Calculated properties

cuprite (Cu2O), hole transport by r2SCAN + spin-orbit coupling (remark: The undoped crystal's own electrons and holes change the coefficient by 10 μV/K or more up to 10¹⁸ per cm³ at 600 K and up to 10¹⁹ at 900 K, and the second set's often at heavier doping and lower temperature too. Those values, of which some even have their sign reversed, hang on the gap, and on giving electrons and holes the same relaxation time. r2SCAN usually makes a gap too narrow. HSE06 gives these bands a gap of 1.92 eV) => Seebeck coefficient at 600 K (doping 1e+18 per cm³) 675 μV/K, Seebeck coefficient at 600 K (doping 1e+19 per cm³) 514 μV/K, Seebeck coefficient at 600 K (doping 1e+20 per cm³) 330 μV/K, Seebeck coefficient at 600 K (doping 1e+21 per cm³) 178 μV/K
La2MgRuO6 [R-3], temp. 300 K by r²SCAN => lattice thermal conductivity within one 100 nm grain (a) 2.1 W/(m K), lattice thermal conductivity within one 100 nm grain (b) 2.1 W/(m K), lattice thermal conductivity within one 100 nm grain (c) 2.6 W/(m K)
Rb3Sc2Cl9 [R-3c], temp. 300 K by r2SCAN+rVV10 => median free path (heat carriers) 3.6 nm, median speed (heat carriers) 1.8 km/s, median lifetime (heat carriers) 2.2 ps
KNaSmNbO5 [P4/nmm], at 300 K by r²SCAN => median free path (heat carriers) 37 nm, median speed (heat carriers) 2.5 km/s, median lifetime (heat carriers) 10 ps
ZrGeTe4 [Cmc21] by r2SCAN + spin-orbit coupling (remark: The undoped crystal's own electrons and holes change the coefficient by 10 μV/K or more up to 10¹⁹ per cm³ at 600 K and up to 10¹⁹ at 900 K, and the second set's often at heavier doping and lower temperature too. Those values, of which some even have their sign reversed, hang on the gap, and on giving electrons and holes the same relaxation time. r2SCAN usually makes a gap too narrow. HSE06 gives these bands a gap of 0.62 eV) => undoped conductivity over relaxation time (a, 300 K) 0.00090 ×10¹⁸ per Ω m s, undoped conductivity over relaxation time (a, 600 K) 0.12 ×10¹⁸ per Ω m s, undoped conductivity over relaxation time (a, 900 K) 0.88 ×10¹⁸ per Ω m s, undoped conductivity over relaxation time (b, 300 K) 0.00054 ×10¹⁸ per Ω m s, undoped conductivity over relaxation time (b, 600 K) 0.060 ×10¹⁸ per Ω m s, undoped conductivity over relaxation time (b, 900 K) 0.35 ×10¹⁸ per Ω m s
Mg3ZnV8O16 [C2] by r2SCAN+U => rms displacement along one axis at 0 K (Mg) 0.048 Å, rms displacement along one axis at 0 K (Zn) 0.040 Å, rms displacement along one axis at 0 K (V) 0.038 Å, rms displacement along one axis at 0 K (O) 0.052 Å
BeGeP2 [I-42d] by r2SCAN + spin-orbit coupling (remark: The undoped crystal's own electrons and holes change the coefficient by 10 μV/K or more up to 10¹⁸ per cm³ at 900 K, and the second set's often at heavier doping and lower temperature too. Those values hang on the gap, and on giving electrons and holes the same relaxation time. r2SCAN usually makes a gap too narrow. HSE06 gives these bands a gap of 1.58 eV) => undoped carriers of each sign (600 K) 1e+15 per cm³, undoped carriers of each sign (900 K) 8.1e+16 per cm³
BiNiTeO6 [P-31c] by r2SCAN+U (remark: In frozen waves, with the same functional and other k-points, the mode nearest to the one at 249i cm⁻¹ lies at 207i, so that frequency is doubtful; In frozen waves, with the same functional and other k-points, the mode nearest to the one at 53 cm⁻¹ lies at 64, so that frequency is doubtful) => percent change of axes for 1 percent of volume (a) 0.19, percent change of axes for 1 percent of volume (c) 0.62
Ba2Ca2As2O [I4/mmm] by r2SCAN+rVV10 => energy above hull 0.0 meV/atom, cohesive energy 4.55 eV/atom, density 4.65 g/cm³
CsLiSO3·2H2O [Cm] by r²SCAN => largest longitudinal e 0.34 C/m², size of hydrostatic d 5.6 pC/N, largest thickness coupling k2 5.9 %, largest shear thickness coupling k2 11.0 %, largest clamped film e31f 0.39 C/m², largest harvesting figure 3.0 GPa
Mg2V2O7 [C2/m] by r²SCAN => energy of formation -2.77 eV per atom [observed: Mg2V2O7 (phase not stated): formation enthalpy -2836 kJ/mol (298 K)]
KMo5O13 [P2_1] by r2SCAN+U => rms displacement at 298 K (O, a) 0.086 Å, rms displacement at 298 K (O, b) 0.084 Å, rms displacement at 298 K (O, c) 0.086 Å